First-principles data

Task: estimate the r²SCAN shifted to the HSE06 gap result for Sr3PbF8 (I4/mmm).
Answer: photon energy at which the direct absorption coefficient reaches 1 μm⁻¹ 7.11 eV, calculated absorption onset relative to the band gap 0.33 eV, photon energy at which the direct absorption coefficient reaches 10 μm⁻¹ 7.12 eV, linear absorption coefficient (direct transitions, 589 nm) 0.00 per μm and maximum theoretical PV efficiency for a 0.5-micrometer-thick absorber (direct absorption only) 0.0 %

Task: estimate the r²SCAN shifted to the HSE06 gap result for HoVO4 (holmium vanadate) (I41/a) (remark: 4f levels left out).
Answer: photon energy at which the direct absorption coefficient reaches 1 μm⁻¹ 4.47 eV, calculated absorption onset relative to the band gap 0.15 eV, photon energy at which the direct absorption coefficient reaches 10 μm⁻¹ 4.76 eV, linear absorption coefficient (direct transitions, 589 nm) 0.00 per μm and maximum theoretical PV efficiency for a 0.5-micrometer-thick absorber (direct absorption only) 0.0 %

Q: What does r²SCAN shifted to the HSE06 gap give for BeF6LuRb (P21/m)?
A: The photon energy at which the direct absorption coefficient reaches 1 μm⁻¹ is 10.22 eV, the calculated absorption onset relative to the band gap is 0.42 eV, the photon energy at which the direct absorption coefficient reaches 10 μm⁻¹ is 10.90 eV, the linear absorption coefficient (direct transitions, 589 nm) is 0.00 per μm and the maximum theoretical PV efficiency for a 0.5-micrometer-thick absorber (direct absorption only) is 0.0 %.

Task: estimate the r²SCAN+rVV10 shifted to the HSE06 gap result for Br4Cu2Mg (I-42m).
Answer: photon energy at which the direct absorption coefficient reaches 1 μm⁻¹ 3.23 eV, calculated absorption onset relative to the band gap 0.05 eV, photon energy at which the direct absorption coefficient reaches 10 μm⁻¹ 5.00 eV, linear absorption coefficient (direct transitions, 589 nm) 0.00 per μm and maximum theoretical PV efficiency for a 0.5-micrometer-thick absorber (direct absorption only) 2.5 %

Q: What does r²SCAN+rVV10 shifted to the HSE06 gap give for GaF3·3H2O (R3m)?
A: The photon energy at which the direct absorption coefficient reaches 1 μm⁻¹ is 8.00 eV, the calculated absorption onset relative to the band gap is 0.25 eV, the photon energy at which the direct absorption coefficient reaches 10 μm⁻¹ is 9.12 eV, the linear absorption coefficient (direct transitions, 589 nm) is 0.00 per μm and the maximum theoretical PV efficiency for a 0.5-micrometer-thick absorber (direct absorption only) is 0.0 %.

Q: What does r²SCAN+U shifted to the HSE06 gap give for KFe2Al3Si2O10(OH)2 (P1)?
A: The photon energy at which the direct absorption coefficient reaches 1 μm⁻¹ is 3.96 eV, the calculated absorption onset relative to the band gap is 0.16 eV, the photon energy at which the direct absorption coefficient reaches 10 μm⁻¹ is 6.77 eV, the linear absorption coefficient (direct transitions, 589 nm) is 0.00 per μm and the maximum theoretical PV efficiency for a 0.5-micrometer-thick absorber (direct absorption only) is 0.0 %.

Q: What does r²SCAN shifted to the HSE06 gap give for RbCOF3 (P21/c)?
A: The photon energy at which the direct absorption coefficient reaches 1 μm⁻¹ is 8.41 eV, the calculated absorption onset relative to the band gap is 0.10 eV, the photon energy at which the direct absorption coefficient reaches 10 μm⁻¹ is 10.34 eV, the linear absorption coefficient (direct transitions, 589 nm) is 0.00 per μm and the maximum theoretical PV efficiency for a 0.5-micrometer-thick absorber (direct absorption only) is 0.0 %.

Q: What does r²SCAN+rVV10 shifted to the HSE06 gap give for H2O5Si2 (C2)?
A: The photon energy at which the direct absorption coefficient reaches 1 μm⁻¹ is 8.85 eV, the calculated absorption onset relative to the band gap is 1.27 eV, the photon energy at which the direct absorption coefficient reaches 10 μm⁻¹ is 9.33 eV, the linear absorption coefficient (direct transitions, 589 nm) is 0.00 per μm and the maximum theoretical PV efficiency for a 0.5-micrometer-thick absorber (direct absorption only) is 0.0 %.

Q: What does r²SCAN shifted to the HSE06 gap give for NaCuRhF6 (P42nm)?
A: The photon energy at which the direct absorption coefficient reaches 1 μm⁻¹ is 3.21 eV, the calculated absorption onset relative to the band gap is 0.00 eV, the photon energy at which the direct absorption coefficient reaches 10 μm⁻¹ is 3.24 eV, the linear absorption coefficient (direct transitions, 589 nm) is 0.00 per μm and the maximum theoretical PV efficiency for a 0.5-micrometer-thick absorber (direct absorption only) is 2.8 %.

Q: What does r²SCAN shifted to the HSE06 gap give for K2Hf(AsO4)2 (P-3)?
A: The photon energy at which the direct absorption coefficient reaches 1 μm⁻¹ is 6.70 eV, the calculated absorption onset relative to the band gap is 0.58 eV, the photon energy at which the direct absorption coefficient reaches 10 μm⁻¹ is 6.89 eV, the linear absorption coefficient (direct transitions, 589 nm) is 0.00 per μm and the maximum theoretical PV efficiency for a 0.5-micrometer-thick absorber (direct absorption only) is 0.0 %.

Task: estimate the r²SCAN shifted to the HSE06 gap result for TlHgZrF7 (Cmcm).
Answer: photon energy at which the direct absorption coefficient reaches 1 μm⁻¹ 5.61 eV, calculated absorption onset relative to the band gap 0.19 eV, photon energy at which the direct absorption coefficient reaches 10 μm⁻¹ 6.02 eV, linear absorption coefficient (direct transitions, 589 nm) 0.00 per μm and maximum theoretical PV efficiency for a 0.5-micrometer-thick absorber (direct absorption only) 0.0 %

Q: What does r²SCAN+U shifted to the HSE06 gap give for MgMn2O12Si4 (C2)?
A: The photon energy at which the direct absorption coefficient reaches 1 μm⁻¹ is 3.36 eV, the calculated absorption onset relative to the band gap is 0.37 eV, the photon energy at which the direct absorption coefficient reaches 10 μm⁻¹ is 4.66 eV, the linear absorption coefficient (direct transitions, 589 nm) is 0.00 per μm and the maximum theoretical PV efficiency for a 0.5-micrometer-thick absorber (direct absorption only) is 1.6 %.

Task: estimate the r²SCAN shifted to the HSE06 gap+SOC result for Cl8NaPb2Sc (P2/m).
Answer: photon energy at which the direct absorption coefficient reaches 1 μm⁻¹ 4.13 eV, calculated absorption onset relative to the band gap 0.13 eV, photon energy at which the direct absorption coefficient reaches 10 μm⁻¹ 4.36 eV, linear absorption coefficient (direct transitions, 589 nm) 0.00 per μm and maximum theoretical PV efficiency for a 0.5-micrometer-thick absorber (direct absorption only) 0.0 %

Task: estimate the r²SCAN shifted to the HSE06 gap result for CsHgAsO4 (P21/m).
Answer: photon energy at which the direct absorption coefficient reaches 1 μm⁻¹ 3.85 eV, calculated absorption onset relative to the band gap 0.60 eV, photon energy at which the direct absorption coefficient reaches 10 μm⁻¹ 4.56 eV, linear absorption coefficient (direct transitions, 589 nm) 0.00 per μm and maximum theoretical PV efficiency for a 0.5-micrometer-thick absorber (direct absorption only) 0.5 %

Q: What does r²SCAN shifted to the HSE06 gap give for B2MgS4 (P21/c)?
A: The photon energy at which the direct absorption coefficient reaches 1 μm⁻¹ is 4.33 eV, the calculated absorption onset relative to the band gap is 0.30 eV, the photon energy at which the direct absorption coefficient reaches 10 μm⁻¹ is 4.95 eV, the linear absorption coefficient (direct transitions, 589 nm) is 0.00 per μm and the maximum theoretical PV efficiency for a 0.5-micrometer-thick absorber (direct absorption only) is 0.0 %.

Q: What does r²SCAN+rVV10 shifted to the HSE06 gap give for C19H14F3OP (P-1)?
A: The photon energy at which the direct absorption coefficient reaches 1 μm⁻¹ is 5.01 eV, the calculated absorption onset relative to the band gap is 0.05 eV, the photon energy at which the direct absorption coefficient reaches 10 μm⁻¹ is 5.06 eV, the linear absorption coefficient (direct transitions, 589 nm) is 0.00 per μm and the maximum theoretical PV efficiency for a 0.5-micrometer-thick absorber (direct absorption only) is 0.0 %.

Task: estimate the r²SCAN+rVV10 shifted to the HSE06 gap result for C8H16N2O2S2 (P21/c).
Answer: photon energy at which the direct absorption coefficient reaches 1 μm⁻¹ 3.53 eV, calculated absorption onset relative to the band gap 0.58 eV, photon energy at which the direct absorption coefficient reaches 10 μm⁻¹ 4.00 eV, linear absorption coefficient (direct transitions, 589 nm) 0.00 per μm and maximum theoretical PV efficiency for a 0.5-micrometer-thick absorber (direct absorption only) 1.5 %

Task: estimate the r²SCAN shifted to the HSE06 gap result for BaCuH4K (P21/m).
Answer: photon energy at which the direct absorption coefficient reaches 1 μm⁻¹ 3.40 eV, calculated absorption onset relative to the band gap 0.31 eV, photon energy at which the direct absorption coefficient reaches 10 μm⁻¹ 3.61 eV, linear absorption coefficient (direct transitions, 589 nm) 0.00 per μm and maximum theoretical PV efficiency for a 0.5-micrometer-thick absorber (direct absorption only) 1.5 %

Task: estimate the r²SCAN+rVV10 shifted to the HSE06 gap result for LiCl·2H2O (P21/c).
Answer: photon energy at which the direct absorption coefficient reaches 1 μm⁻¹ 6.85 eV, calculated absorption onset relative to the band gap 0.05 eV, photon energy at which the direct absorption coefficient reaches 10 μm⁻¹ 7.40 eV, linear absorption coefficient (direct transitions, 589 nm) 0.00 per μm and maximum theoretical PV efficiency for a 0.5-micrometer-thick absorber (direct absorption only) 0.0 %

Task: estimate the r²SCAN shifted to the HSE06 gap result for GeO5SbY (Pbca).
Answer: photon energy at which the direct absorption coefficient reaches 1 μm⁻¹ 4.79 eV, calculated absorption onset relative to the band gap 0.31 eV, photon energy at which the direct absorption coefficient reaches 10 μm⁻¹ 4.88 eV, linear absorption coefficient (direct transitions, 589 nm) 0.00 per μm and maximum theoretical PV efficiency for a 0.5-micrometer-thick absorber (direct absorption only) 0.0 %

Q: What does r²SCAN+rVV10 shifted to the HSE06 gap give for C27H41NO8S (P1)?
A: The photon energy at which the direct absorption coefficient reaches 1 μm⁻¹ is 4.48 eV, the calculated absorption onset relative to the band gap is 0.00 eV, the photon energy at which the direct absorption coefficient reaches 10 μm⁻¹ is 4.48 eV, the linear absorption coefficient (direct transitions, 589 nm) is 0.00 per μm and the maximum theoretical PV efficiency for a 0.5-micrometer-thick absorber (direct absorption only) is 0.0 %.

Task: estimate the r²SCAN shifted to the HSE06 gap result for Ge2KN3 (Cmc21).
Answer: photon energy at which the direct absorption coefficient reaches 1 μm⁻¹ 3.86 eV, calculated absorption onset relative to the band gap 0.62 eV, photon energy at which the direct absorption coefficient reaches 10 μm⁻¹ 4.83 eV, linear absorption coefficient (direct transitions, 589 nm) 0.00 per μm and maximum theoretical PV efficiency for a 0.5-micrometer-thick absorber (direct absorption only) 0.5 %

Q: What does r²SCAN shifted to the HSE06 gap give for β′-gadolinium molybdate?
A: The photon energy at which the direct absorption coefficient reaches 1 μm⁻¹ is 5.23 eV, the calculated absorption onset relative to the band gap is 0.13 eV, the photon energy at which the direct absorption coefficient reaches 10 μm⁻¹ is 5.56 eV, the linear absorption coefficient (direct transitions, 589 nm) is 0.00 per μm and the maximum theoretical PV efficiency for a 0.5-micrometer-thick absorber (direct absorption only) is 0.0 %.

Q: What does r²SCAN+rVV10 shifted to the HSE06 gap give for C14H14N2O2S2 (P-1)?
A: The photon energy at which the direct absorption coefficient reaches 1 μm⁻¹ is 4.01 eV, the calculated absorption onset relative to the band gap is 0.06 eV, the photon energy at which the direct absorption coefficient reaches 10 μm⁻¹ is 4.37 eV, the linear absorption coefficient (direct transitions, 589 nm) is 0.00 per μm and the maximum theoretical PV efficiency for a 0.5-micrometer-thick absorber (direct absorption only) is 0.0 %.